First-principles data

According to CCSD(T)//ωB97X-D3(BJ), the gas-phase ligand exchange SiH(CH3)3 + SiH3N(CH3)2 → SiH(CH3)2(N(CH3)2) + SiH3CH3 (remark: not checked against measurements) has an activation enthalpy at 298 K (from separated reactants, singlet path) of 186.7 kJ/mol.

At the ωB97M-V//ωB97X-D3(BJ) level, the gas-phase reaction CoCp(CO) + Si(OOH)(OSiH3)3 → CoH(OOSi(OSiH3)3)Cp(CO) (second reactant: a molecular model of a hydroperoxide; surface modeled: silica) (remark: not checked against measurements) shows an activation enthalpy at 298 K (from separated reactants, triplet path) of 81.1 kJ/mol.

According to PW6B95-D3(BJ)//ωB97X-D3(BJ), the reaction of MoF6 with PH3 to form Mo(PH2)F5 and HF in the gas phase (remark: the same calculation in ωB97M-V missed its lab check on activation energies) has an activation enthalpy at 298 K (from separated reactants, singlet path) of 120.3 kJ/mol.

According to PW6B95-D3(BJ)//ωB97X-D3(BJ), the gas-phase reaction MoOCl4 + SiH3OSiOSiH3 → MoO(SiCl(OSiH3)2)Cl3 (second reactant: a molecular model of a twofold Si, which is a silylene; surface modeled: silica) (remark: not checked against measurements) has an activation enthalpy at 298 K (from separated reactants, singlet path) of -59.0 kJ/mol.

According to ωB97M-V//ωB97X-D3(BJ), the gas-phase insertion NbH3Cp2 + SiF2 → NbH2(SiHF2)Cp2 (remark: this method missed its lab check on activation energies) has an activation enthalpy at 298 K (from separated reactants, singlet path) of 2.8 kJ/mol.

According to r2SCAN-D4//ωB97X-D3(BJ), the reaction of Ti(CH3)Cl3 with N2H4 to form Ti(NH2NH)(CH3)Cl2 and HCl in the gas phase (remark: the same calculation in ωB97M-V missed its lab check on activation energies; the saddle lies below the separated products) has an activation enthalpy at 298 K (from separated reactants, singlet path) of -11.2 kJ/mol.

At the PW6B95-D3(BJ)//ωB97X-D3(BJ) level, the gas-phase silylation Ti(CH3)2Cp2 + SiH4 → Ti(SiH3)(CH3)Cp2 + CH4 (remark: not checked against measurements) shows an activation enthalpy at 298 K (from separated reactants, singlet path) of 97.3 kJ/mol.

At the PBE0-D3(BJ)//ωB97X-D3(BJ) level, the gas-phase abstraction Ir(EtCp)(CO)2 + CH3 → Ir(cyclo[C(CH2CH2)CHCHCHCH])(CO)2 + CH4 (remark: the same calculation in ωB97M-V missed its lab check on activation energies) shows an activation enthalpy at 298 K (from separated reactants, doublet path) of 39.0 kJ/mol.

At the PBE0-D3(BJ)//ωB97X-D3(BJ) level, the gas-phase methyl/chloride exchange between (CH3C5H4)Pt(CH3)3 and SiCl4, forming (CH3C5H4)Pt(CH3)2Cl and SiCl3CH3 (remark: not checked against measurements; part of the path wasn't followed, so the barrier may be higher) shows an activation enthalpy at 298 K (from separated reactants, singlet path) of 163.7 kJ/mol.

According to PW6B95-D3(BJ)//ωB97X-D3(BJ), the gas-phase protolysis Ti(N(CH3)2)2Cl2 + HI → Ti(N(CH3)2)2ClI + HCl (remark: the same calculation in ωB97M-V missed its lab check on activation energies) has an activation enthalpy at 298 K (from separated reactants, singlet path) of 33.0 kJ/mol.

At the r2SCAN-D4//ωB97X-D3(BJ) level, the reaction of InH(CH3)2 with H2 to form InH2(CH3) and CH4 in the gas phase (remark: the same calculation in ωB97M-V missed its lab check on activation energies) shows an activation enthalpy at 298 K (from separated reactants, singlet path) of 122.9 kJ/mol.

According to ωB97M-V//ωB97X-D3(BJ), the gas-phase addition reaction Rh[MeC(NMe)2](CO)2 + CH3OH → RhH[MeC(NMe)2](CH3O)(CO)2 (Me-amd: N,N'-dimethylacetamidinate) (remark: this method missed its lab check on activation energies) has an activation enthalpy at 298 K (from separated reactants, singlet path) of 174.6 kJ/mol.

According to PW6B95-D3(BJ)//ωB97X-D3(BJ), the gas-phase reaction Cu(iPr-amd) + Cl → Cu(CH3CH(CH3)NC(CH2)NCH(CH3)CH3) + HCl (iPr-amd: N,N'-diisopropylacetamidinate) (remark: the same calculation in ωB97M-V missed its lab check on activation energies; a lower saddle may exist) has an activation enthalpy at 298 K (from separated reactants, doublet path) of -28.0 kJ/mol.

According to CCSD(T)//ωB97X-D3(BJ), the reaction of Al(CH3)2Cl with H2O2 to form Al(CH3)(OOH)Cl and CH4 in the gas phase (remark: the same calculation in ωB97M-V missed its lab check on activation energies) has an activation enthalpy at 298 K (from separated reactants, singlet path) of -1.2 kJ/mol.

According to PW6B95-D3(BJ)//ωB97X-D3(BJ), the gas-phase protolysis Nb((CH3)3CN)(N(CH3)2)3 + (CH3)3CNH2 → Nb((CH3)3CNH)((CH3)3CN)(N(CH3)2)2 + HN(CH3)2 (remark: the same calculation in ωB97M-V missed its lab check on activation energies) has an activation enthalpy at 298 K (from separated reactants, singlet path) of 16.3 kJ/mol.

At the ωB97M-V//ωB97X-D3(BJ) (ωB97X-V for some structures) level, the gas-phase ligand exchange WH(O)Cl3 + AlH3 → WH2(O)Cl2 + AlH2Cl (remark: not checked against measurements) shows an activation enthalpy at 298 K (from separated reactants, singlet path) of -12.0 kJ/mol.

According to ωB97M-V//ωB97X-D3(BJ), the gas-phase reaction of the precursor Ir(hfac)(CO) with the co-reactant CH3CH2I, giving Ir(C2H5)(hfac)I(CO) by oxidative addition (hfac: hexafluoroacetylacetonate) (remark: this method missed its lab check on activation energies; backside and radical paths weren't searched) has an activation enthalpy at 298 K (from separated reactants, singlet path) of -64.7 kJ/mol.

At the r2SCAN-D4//ωB97X-D3(BJ) level, the reaction of Ga(CH3)2Cl with HCl to form Ga(CH3)Cl2 and CH4 in the gas phase (remark: the same calculation in ωB97M-V missed its lab check on activation energies) shows an activation enthalpy at 298 K (from separated reactants, singlet path) of 17.2 kJ/mol.

At the PW6B95-D3(BJ)//ωB97X-D3(BJ) level, the gas-phase insertion TaH3Cp2 + GeH2 → TaH2(GeH3)Cp2 (remark: the same calculation in ωB97M-V missed its lab check on activation energies) shows an activation enthalpy at 298 K (from separated reactants, singlet path) of -95.9 kJ/mol.

According to ωB97M-V//ωB97X-D3(BJ) (ωB97X-V for some structures), the reaction of WCl6 with CH3CH2OH to form W(CH3CH2O)Cl5 and HCl in the gas phase (remark: this method missed its lab check on activation energies; part of the path wasn't followed, so the barrier may be higher) has an activation enthalpy at 298 K (from separated reactants, singlet path) of 56.2 kJ/mol.

At the r2SCAN-D4//ωB97X-D3(BJ) level, the reaction of Mo(OH)3F3 with H2O to form Mo(OH)4F2 and HF in the gas phase (remark: the same calculation in ωB97M-V missed its lab check on activation energies) shows an activation enthalpy at 298 K (from separated reactants, singlet path) of 33.0 kJ/mol.

According to PBE0-D3(BJ)//ωB97X-D3(BJ), the reaction of SiCl(CH3)3 with PH3 to form CH3SiCl(CH3)PH2 and CH4 in the gas phase (remark: the same calculation in ωB97M-V missed its lab check on activation energies) has an activation enthalpy at 298 K (from separated reactants, singlet path) of 247.1 kJ/mol.

According to ωB97M-V//ωB97X-D3(BJ), the gas-phase abstraction reaction of O atoms with Al(C2H5)3 to give Al(CH3CH)(C2H5)2 and OH (remark: this method missed its lab check on activation energies; the saddle lies below the separated products) has an activation enthalpy at 298 K (from separated reactants, triplet path) of -150.5 kJ/mol.

At the ωB97M-V//ωB97X-D3(BJ) level, the gas-phase ligand exchange PtCl2(CO)2 + Al(C2H5)3 → Pt(C2H5)Cl(CO)2 + Al(C2H5)2Cl (remark: not checked against measurements) shows an activation enthalpy at 298 K (from separated reactants, singlet path) of -10.8 kJ/mol.